| formula | symmetry | case | method | remark | result | lab value |
|---|---|---|---|---|---|---|
| cubic argentous oxide | - | (111) slab, 10.9 Å thick | DFT (PBEsol) | - | E_vac − E_VBM 5.03 eV | - |
| AgPb | Pm3̄m | (110) slab, 10.3 Å thick | DFT (PBE) | - | calculated bandgap 0.00 eV | - |
| cesium lead trifluoride | Amm2 | - | HSE06@PBE | - | calculated bandgap 4.22 eV | - |
| CdHgZnTe₃ | Imm2 | - | MACE-MPA-0 (machine-learned potential) | - | Hill-averaged shear modulus GH 14.84 GPa; VRH-averaged elastic modulus E 39.36 GPa | - |
| Th₃Si₂ | P4/mbm | (101) slab, 5.4 Å thick | SevenNet-0 (machine-learned potential) | - | E_surf 1.19 J m-2 | - |
| α-elemental tin | - | neutral Cu interstitial (Cuᵢ), supercell size: 32 atoms, reference: pure elements | vdW-DF2 | doubtful | ΔEf 1.27 eV | - |
| GeSiN₂O | P2₁ | (001) slab, 14.4 Å thick | DFT (PBEsol) | - | E_surf 1.58 J m-2 | - |
| chalcopyrite-type CuPN₂ | - | (110) slab, 6.2 Å thick | PET-OMAD-S (machine-learned potential) | - | E_surf 1.59 J m-2 | - |
| wurtzite indium(III) nitride | P6₃mc | - | HSE06+D3(BJ) | - | calculated Eg (direct) 0.750 eV | band gap = 0.7 eV (approximate) |
| cubic aluminium antimonide | - | (110) slab, 13.1 Å thick | PET-OMAD-S (machine-learned potential) | - | E_surf 0.61 J m-2 | - |
| Hg₂ZnSTe₂ | Imm2 | (010) slab, 8.8 Å thick | PBE+D3 | - | electron affinity χ 4.07 eV | - |
| TaNbC | P3m1 | - | DFT (PBEsol) | - | lattice parameter a 3.102 Å; lattice constant c 4.933 Å; ρ 11.55 g/cm^3; average nearest-neighbor distance ⟨dNN⟩ 2.178 Å; min. internuclear distance 2.177 Å | - |